| Crystal | Symmetry | Case | Theory | Remark | Result |
|---|---|---|---|---|---|
| O3 adsorbed on α-cristobalite SiO2(101) with 4.9 Cl per nm² | - | coverage 0.61 per nm², intact | RPBE-D3//r²SCAN+rVV10 | not checked against measurements; at best metastable, as a reacted form is lower in r2SCAN+rVV10 | adsorbate binding energy Eb (more negative = stronger binding) -0.11 eV |
| amorphous In-Ga-Zn oxide (In:Ga:Zn = 2:1:1) | - | In atom (bonded to 6 O; 3.60 Å from the defect) at an O vacancy (charge 0; the missing O was bonded to 1 In and 2 Ga; nearest metals Ga at 1.1 Å, Ga at 1.7 Å, In at 2.6 Å, In at 3.0 Å and Zn at 3.3 Å) | r2SCAN meta-GGA | not checked against measurements; a learned potential made the glass; with the core hole its sign may differ | In 1s binding energy shift in the initial-state approximation, relative to the In mean in the pristine film -0.15 eV; ΔEB(In 1s, initial state) with respect to the same site in the defect-free cell -0.16 eV |
| H interstitial near the interfaces of a HfO₂/SiO₂/Si(001) gate stack | - | 4.8 Å into the amorphous HfO2 from interface 2, the first interface of SiO2 with HfO2, bonded to 1 O at charge +1, bonded to 3 Hf at charge -1 | HISS | one site in one model; the same calculation in HSE06 missed its lab check | energy of the +1/-1 charge transition level above the valence-band maximum of silicon 0.35 eV |
| gaseous MnCp(CO)(SMe2) | - | name: carbonyl(cyclopentadienyl)(dimethyl sulfide)manganese | G0W0@ωB97X-D3(BJ)//ωB97X-D3(BJ) | not checked against measurements | binding energy of occupied level 25, counted from the highest, with levels of like energy grouped 20.3 eV; binding energy of occupied level 26, counted from the highest, with levels of like energy grouped 22.2 eV; binding energy of occupied level 27, counted from the highest, with levels of like energy grouped 23.4 eV; binding energy of occupied level 28, counted from the highest, with levels of like energy grouped 25.7 eV; binding energy of occupied level 29, counted from the highest, with levels of like energy grouped 26.6 eV; binding energy of occupied level 30, counted from the highest, with levels of like energy grouped 32.5 eV |
| reaction Pt(CH3)2(cod)* → Pt(cyclo[CH2CH2CHCHCH2CHCHCH])(CH3)2* + H* on Pt(111) | - | cod: 1,5-cyclooctadiene | harmonic transition-state theory on rev-vdW-DF2 | this method missed its lab check on barriers; it probably has a faster way to split | 200 °C forward rate constant, log10(k/s⁻¹) 9.6; 300 °C forward rate constant, log10(k/s⁻¹) 10.4; 400 °C forward rate constant, log10(k/s⁻¹) 11.0; common logarithm of the reaction probability per molecule striking the surface from the gas at 300 °C 0.0 |
| bare tetragonal SrTiO3(001), TiO2-ended | - | ordered monolayer of the alcohol C10H5F17O (R-OH → RO* + H*, R = 1H,1H,2H,2H-perfluorodecyl, H* on a surface anion), 2.2 molecules per nm², 2 per cell | rev-vdW-DF2 | - | tail gauche bond count 0 per cell; average number of bonds between adsorbate and surface, Nb 1.5 per molecule; average adsorbate–substrate bond length d(O–Ti) 1.83 Å; adsorbate–surface F–Ti bond length 2.54 Å |
| IrAl (CsCl prototype), Σ5 (310)[001] symmetric tilt GB, Zr on Ir site | - | substituting for Ir 1.3 Å from the boundary plane, one solute atom per 0.85 nm² | r2SCAN meta-GGA | not checked against measurements | impurity segregation energy with respect to a substitutional lattice site in bulk IrAl (negative if bound) -2.17 eV |
| bilayer of GaSe-type Ga2SSe (S-Ga-Ga-Se from the bottom) on GaS in AbbA BaaB stacking | - | sites lettered from the bottom, anions in capitals, strained to a common lattice | DFT-LDA | not checked against measurements | VBM relative to the vacuum level above -5.819 eV; conduction band edge Ec relative to the vacuum level on the upper side -3.920 eV |
| α-Al2O3 | R-3c | Ga on Al's site next to Hf on Al's site, charge 0, spin 1/2, about C3 symmetry | DD-PBE0 on HSE06 geometries | this charge is never the stable one | total spin population on the Al atoms 0.01 electrons; total spin population on the Ga atoms 0.34 electrons; total spin population on the Hf atoms 0.22 electrons; total spin population on the O atoms 0.43 electrons |
| clean (0001) surface of β-Si₃N₄ | - | surface N atom (bonded to 2 Si, and to Pt of the adsorbate; 0.3 Å below the adsorbate-free surface's top heavy atom) beside reacted Pt(MeCp)Me3 (split into C9H15Pt (on N and Si) and H (on N)), coverage 0.67 per nm² | HSE06 ΔSCF on r²SCAN+rVV10 geometries | its lab check passed, but had no case like this; the surface is metastable, as it has a lower form; other products may be lower | N 1s binding energy (referenced to the vacuum level of the adsorbate-free surface, calibrated to one measured line) 401.74 eV; N 1s binding energy shift relative to the substrate peak -0.91 eV |
| cubic yttrium sesquioxide | No. 206 | interstitial In, in the lowest form on its migration path | r2SCAN meta-GGA | not checked against measurements | lowest diagonal component of the elastic dipole tensor in its principal axes, for charge state +1 and a Fermi level at the valence band edge (positive if it swells the crystal) 14.3 eV; middle eigenvalue of the elastic dipole tensor, charge state +1, EF at the valence band maximum (positive for lattice expansion) 14.3 eV; maximum eigenvalue of the elastic dipole tensor Pij for q = +1 and EF = E_VBM (positive = expansive) 24.5 eV |
| w-aluminium nitride | - | pair made of Y substituting for Al and interstitial H, charge -1, atom: N with 3 Al at 1.82 to 1.88 Å and 1 Y at 2.18 Å, 2.2 Å from the defect | HSE06 ΔSCF on r²SCAN geometries | such values missed their lab check | ΔEB(N 1s) relative to the perfect crystal -1.35 eV |
| wurtzite gallium mononitride | - | pair made of Mn substituting for Ga and a vacancy on the Ga sublattice, charge +1, spin 2, about C1 symmetry, nucleus: Ga with 4 N at 1.93 to 1.95 Å, 5.17 Å from the atom with the most spin | PBEsol on HSE06 geometries | a state with opposed spins is lower; the ground state is unsure; the isotropic part lacks core polarization | isotropic hf interaction constant a of ⁶⁹Ga -19.8 MHz; Ga-69 dipolar hyperfine constant A_dip (A∥ = A_iso + 2A_dip) -0.48 MHz |
| rearranged form of bare β-Ga2O3(010) | - | recoil ejection of O from the surface, kick 25° from the outward normal at a random open azimuth to the O atom, which has 2 O-Ga bonds to the surface and is outermost, 1.37 nm² cell at 0 K, one trajectory after a recoil of 9.37 eV | r²SCAN molecular dynamics | - | normal translational energy En of O at time 6.11 fs 6.37 eV; normal translational energy En of O at time 11.99 fs 4.67 eV; normal translational energy En of O at time 18.6 fs 3.30 eV; normal translational energy En of O at time 28.5 fs 2.01 eV; normal translational energy En of O at time 39.74 fs 1.17 eV; normal translational energy En of O at time 53.99 fs 0.71 eV |
| amorphous In-Ga oxide (In:Ga = 2:1) | - | O atom (bonded to 3 Ga; 2.95 Å from the defect) at an O vacancy holding two H (charge 0; as two H on metals; the missing O was bonded to 2 In and 2 Ga; nearest metals Ga at 2.0 Å, Ga at 2.0 Å, In at 2.6 Å, In at 2.6 Å and Ga at 3.5 Å) | r2SCAN meta-GGA | such values missed their lab check; a learned potential made the glass | ¹⁷O C_Q 7.16 MHz; EFG asymmetry parameter η 0.45 |
| La₂Si₂O₇ glass | - | one H2O molecule, at one cell's bottleneck, in a ring of 3 La, 1 Si and 4 O atoms, centred 1.66 Å from the nearest atom of the undisturbed glass, closest contact H to O 1.40 Å | transition-state theory on r²SCAN+rVV10 | not checked against measurements; a learned potential made the glass; bonds of the glass change; for the intact gas, which may also react with the glass; uncertain by an order of magnitude or more; a real film may be far more permeable | decimal logarithm of the permeability P (mol m⁻¹ s⁻¹ Pa⁻¹) of that simulation cell in the dilute-gas limit at 200 °C -24.7; decimal logarithm of the permeability P (mol m⁻¹ s⁻¹ Pa⁻¹) of that simulation cell in the dilute-gas limit at 400 °C -22.3; decimal logarithm of the permeability P (mol m⁻¹ s⁻¹ Pa⁻¹) of that simulation cell in the dilute-gas limit at 900 °C -19.7 |
| hydroxylated hexagonal La2O3(0001), with 10.0 OH per nm² | - | surface O atom (bonded to 2 La, and to Ta of the adsorbate; 0.2 Å above the adsorbate-free surface's top heavy atom) beside the adsorbed product of the step O-H* + TaCl5 → O-TaCl4* + HCl, coverage 0.83 per nm² | PBEsol ΔSCF on r²SCAN+rVV10 geometries | its lab check passed, but had no case like this; one of several forms of this termination; the surface is metastable, as it has a lower form; the product may have lower forms; a little less sure, as it converged slowly | O 1s binding energy (referenced to the vacuum level of the adsorbate-free surface, calibrated to one measured line) 535.74 eV |
| pristine Ir(111) slab | - | band of the symmetric C-H stretch of CH3 bonded to C (the higher in wavenumber of 2 such; one mode per cell) at the reacting site before the step ZnEt* → Zn* + Et* (earlier: ZnEt2 dissociates at its bond to Et), 1.0 nm² cell | GGA-PBEsol | not checked against measurements | infrared intensity I⊥ (per cell, field perpendicular to the surface plane) 8.1 km/mol |
| molybdenum monophosphide | No. 187 | Be diffusing by the vacancy mechanism, on P's site, paired with a vacancy of P | optB86b-vdW on r²SCAN geometries | the same calculation in r2SCAN missed its lab check | diffusion activation energy at constant vacancy concentration 2.10 eV |
| amorphous Ga-Zn oxide (Ga:Zn = 1:5) | - | O atom (bonded to 1 Ga and 3 Zn; 3.14 Å from the defect) at an O vacancy holding one H (charge +1; as H on metal; the missing O was bonded to 4 Zn; nearest metals Zn at 1.8 Å, Zn at 1.9 Å, Zn at 2.6 Å, Zn at 2.7 Å and Zn at 3.1 Å) | r2SCAN meta-GGA | such values missed their lab check; a learned potential made the glass | ¹⁷O C_Q -3.50 MHz; EFG asymmetry parameter η 0.85 |
| disilicon dinitride oxide | No. 36 | vacancy on the N sublattice, charge +3, atom: N with 4 Si at 1.79 to 2.04 Å, 4.5 Å from the defect | r²SCAN ΔSCF | such values missed their lab check; metastable, as the same atoms form a lower defect; a lower, rearranged state exists | ΔEB(N 1s) relative to the perfect crystal 2.64 eV; initial-state component of the nitrogen 1s XPS chemical shift, referenced to the defect-free host 2.96 eV; final-state contribution to the N 1s core-level shift relative to the perfect crystal -0.32 eV |
| transition state of the gas-phase abstraction Sc(Me-amd)3 + H → Sc(CH3NC(CH2)NCH3)(Me-amd)2 + H2 | - | doublet path; Me-amd: N,N'-dimethylacetamidinate | ωB97X-D3(BJ) | - | r(C–H) for the bond being broken 1.34 Å; Mayer bond index of the breaking C···H bond 0.49; hydrogen–hydrogen separation in the developing bond 0.95 Å; Mayer bond index of the incipient H–H bond 0.51 |
| gaseous ZrCpCl | - | name: chloro(cyclopentadienyl)zirconium | G0W0@ωB97X-D3(BJ)//ωB97X-D3(BJ) | not checked against measurements | binding energy of occupied level 1, counted from the highest, with levels of like energy grouped 6.4 eV; binding energy of occupied level 2, counted from the highest, with levels of like energy grouped 6.8 eV; binding energy of occupied level 3, counted from the highest, with levels of like energy grouped 9.6 eV; binding energy of occupied level 4, counted from the highest, with levels of like energy grouped 11.1 eV; binding energy of occupied level 5, counted from the highest, with levels of like energy grouped 11.6 eV; binding energy of occupied level 6, counted from the highest, with levels of like energy grouped 13.6 eV |
| Ge_Zn with added H near the a-HfO₂/a-InGaZn₄O₇ interface | - | 1.7 Å into the amorphous InGaZn4O7 from interface 1 | r2SCAN meta-GGA | one site in one model; shallow levels aren't counted | equilibrium charge state over the entire bandgap of amorphous InGaZn₄O₇ 3 e |
| Ti-N bond cleavage of TiF₃-NH₂ by aqueous HO₂⁻ with retention of its O-O bond, as a cluster model of the oxidised surface of a nitride of Ti | - | 3 further explicit waters, etchant at 1 mol/L, a path on which the metal first binds the new group | ωB97M-V/C-PCM//B3LYP-D4 | this method missed its lab check; the metal has fewer neighbors than in many solids, so may react far more easily than its film; the metal may hold too few waters; ωB97M-V's barriers on metals are below measured ones | Gibbs free energy barrier at 25 °C (largest rise from the reactants or any preceding minimum) 32.0 kJ mol⁻¹; log₁₀(k_TST/s⁻¹) per bond (25 °C, [etchant] = 1 M) 7.2 |
| S at the (11-22)[1-100] symmetric tilt grain boundary in hcp Ru | - | substituting on the most compressed Ru site, one solute atom per 0.95 nm² | r2SCAN meta-GGA | this method missed its lab check | dopant or impurity segregation energy, bulk Ru substitutional site as zero (negative if trapped) -0.24 eV |
| baddeleyite-type hafnium(IV) oxide | - | pair made of Ca substituting for Hf and F substituting for O, in its lowest form at each charge | HSE06 hybrid DFT | not checked against measurements | relaxation volume ΔV_rel of the -1 charge state, Fermi energy at the valence band edge 7.6 Å^3; Ω_rel for q = -1 with EF at the conduction-band minimum 7.5 Å^3; slope of defect formation energy vs. (001) biaxial tensile strain, charge state -1, Fermi level at VBM -152 meV/%; strain sensitivity of the charged-state formation energy at the VBM, q = -1, uniaxial tensile stress along [100], signed per unit tensile strain -90 meV/% |
| the product complex of the gas-phase ligand exchange SnCl4 + Al(N(CH3)2)3 → Sn(N(CH3)2)Cl3 + Al(N(CH3)2)2Cl | - | singlet | ωB97X-D3(BJ) | - | d(Al–Cl) for the bond formed by the reaction 2.12 Å; Mayer bond index of the Al-Cl bond that the reaction creates 1.17 |
| hydroxyl-terminated wurtzite ZnO(0001) with bridging OH at a surface density of 5.6 nm⁻² | - | Cl atom (in ClF2; bonded to 2 F, and to O of the surface) of reacted ClF3 (split into ClF2 (on O and Zn) and F (on Zn)), coverage 0.92 per nm² | r²SCAN ΔSCF on r²SCAN+rVV10 geometries | not checked against measurements; the slab has an unscreened polarization field; other products may be lower; less sure, as electrons probably drifted into a level that the hole pulls down | Cl 2p3/2 BE shift from Cl with 3 bonded F neighbors in ClF₃ vapor -6.22 eV; Cl 2p3/2 core-level shift minus its initial-state part, relative to Cl bonded to 3 F in gas-phase ClF₃ -3.24 eV |
| amorphous Ta₂O₅ surface at a coverage of 4.7 OH per nm² | - | Zr atom (in C9H17N2Zr; bonded to 2 N and 5 C, and to O of the surface) of the adsorbed product of the step O-H* + ZrCp(NMe2)3 → O-Zr(C5H5)(NMe2)2* + HNMe2, coverage 0.79 per nm² | HSE06 ΔSCF on r²SCAN+rVV10 geometries | not checked against measurements; one small patch, and a learned potential made the glass; the surface is metastable, as it has a lower form; the product may have lower forms; less sure for a transition metal in a compound | Zr 3d5/2 core-level shift (CLS) vs. gas-phase CpZr(NMe2)3 Zr bonded to 3 N and 5 C 0.17 eV |
| elemental rhodium | No. 225 | step along [001] on the (110) surface, unreconstructed, one layer high, from the vicinal (320) surface with terraces 6.7 Å wide | RPBE on rescaled PBEsol geometries | rough, as it depends on the slab's thickness; such dipoles came out smaller than the few measured ones | electric dipole moment of one repeat length of step (positive for work function change ΔΦ < 0) 0.012 D |
| NiSi2 | Fm-3m | Ru migration by the vacancy mechanism, on Ni's site, paired with a vacancy of Ni | r2SCAN meta-GGA | not checked against measurements; an upper bound; activation energies built on it missed their lab check | 3D migration barrier 4.25 eV; highest saddle-point energy for solute jumps, relative to the most stable solute–vacancy pair 4.18 eV |